We ran r2SCAN on IrRuMnNb (F4̄3m) (ε_biax = -0.5% in the (111) plane) and found that its cell length a is 6.208 Å, its ρ_calc is 12.25 g/cm³, its mean nearest-neighbour (NN) spacing is 2.683 Å, its shortest bond length from Ir to its first coordination sphere is 2.683 Å, its maximum distance from Ir to its first-shell neighbors is 2.703 Å and its ε_⊥ (normal to the (111) plane) is 0.371 %.
We ran PBEsol on HSE06 bands + spin-orbit coupling on ordered Mg₀.₅Zn₀.₅Se (P4̄m2) (3 GPa) and found that its orientation-averaged electron mobility at 300 K is 486.2 cm²/(V s), its electron mobility (⊥ c, 300 K) is 490.9 cm²/(V s), its 300 K electron mobility along the crystallographic c-axis is 476.8 cm²/(V s), its hole mobility at 300 K averaged over x, y and z is 36.58 cm²/(V s), its μ_h in the basal plane at 300 K is 37.41 cm²/(V s) and its hole mobility along the c axis at 300 K is 34.92 cm²/(V s).
We ran SevenNet-l3i5 (machine-learned potential) on BiIrPb₂O₆ (R3̄) and found that its average volume per atom is 14.9 A^3/atom.
We ran r2SCAN on potassium hexafluoroarsenate (R3̄) and found that its formation energy is -2.65 eV per atom.
When TiV2Rh9 (P-3m1) is calculated with r2SCAN, the average volume per atom is 13.6 A^3/atom.
We ran PBEsol on SnMgK₂Se₄ (I4̄) and found that its calculated smallest direct gap is 1.827 eV.
When AlScBi₂O₆ (R3) (ε_biax = -0.75% in the (0001) plane) is calculated with HSE06+BSE, the real part of the complex refractive index at 589 nm with excitonic effects is 2.607.
When Cd2Zn3Se4Te (Imm2) (on the lattice of Mg2Zn3Se4Te) is calculated with PBEsol, the calculated smallest direct gap is 0.573 eV.
When ordered Ga₂.₅In₁.₅N₃As (P3m1) is calculated with MACE-MPA-0 (machine-learned potential) (remark: without LO-TO splitting), the ω_max(Γ) is 651 cm^-1.
When SrRuHgH6 (R3m) is calculated with PET-OMat-S+D3(BJ) (machine-learned potential), the modulus of rigidity (Hill average) is 23.02 GPa, the modulus of elasticity (Hill average) is 58.87 GPa, the c11 is 112.3 GPa, the c12 is 40.35 GPa, the c13 is 20.21 GPa and the c33 is 50.73 GPa.
We ran r2SCAN on ordered In₀.₂Al₀.₈P (Imm2) ([100], [001] shear strain component = +4.5%) and found that its static dielectric constant ε_0 is 10.1.
When InGa3P3As (Amm2) (+1% uniaxial strain along [001]) is calculated with PBEsol+D3+SOC, the calculated smallest direct gap is 0.748 eV.
We ran PBEsol on ordered InAs₀.₂₅Sb₀.₇₅ (R3m) (remark: without LO-TO splitting) and found that its ω_max(Γ) is 203 cm^-1.
When zircon-type scandium vanadate is calculated with r2SCAN, the highest Γ-point phonon frequency of the simulation cell is 938.2 cm^-1.
We ran MACE-MPA-0 (machine-learned potential) on AlGa₃N₃As (P3m1) and found that its formation energy is -0.38 eV per atom.
When HfHgN₂ (R3̄m) is calculated with LDA, the average volume per atom is 14.3 A^3/atom.
When Al₂PtIr (Cmmm) is calculated with vdW-DF-cx, the density of electronic states g(E) within roughly 0.2 eV on either side of the Fermi level is 0.236 states/eV per atom and the mean carrier speed at the Fermi energy is 9.120 10⁵ m/s.
When hexagonal close-packed titanium (ε_biax = -1.2% in the (101̄0) plane) is calculated with vdW-DF (remark: without LO-TO splitting), the ω_max(Γ) is 197 cm^-1.
When MgSnO2 (I4mm) (-0.5% biaxial strain in the (100) plane) is calculated with PET-OMat-S+D3(BJ) (machine-learned potential), the average volume per atom is 16.9 A^3/atom.
When ZrVI6 (P-31m) is calculated with LDA (remark: not the ground state), the net magnetization is 0.34 Bohr magnetons per atom.
When ThSi2-type yttrium disilicide (ε_biax = +1% in the (001) plane) is calculated with r2SCAN-L, the density of electronic states g(E) within roughly 0.2 eV on either side of the Fermi level is 0.436 states/eV per atom, the strain energy per atom is 0.946 meV atom⁻¹ and the average of the two in-plane principal stresses (tension taken as positive) is 0.793 GPa.
When BiAgSrBa (F4̄3m) is calculated with PBEsol, the lowest optical-branch frequency at the BZ center (negative for an imaginary mode) is 52.68 cm^-1.
We ran PBEsol on magnesium tungsten oxide (I4₁/a) (remark: doubtful: the cell is unstable against strain in DFT) and found that its c11 is 152.5 GPa, its c12 is 78.33 GPa, its c13 is 80.13 GPa, its c33 is 136.2 GPa and its c44 is 6.00 GPa.
When V2Si (I4/mcm) is calculated with LDA, the average volume per atom is 12.7 A^3/atom.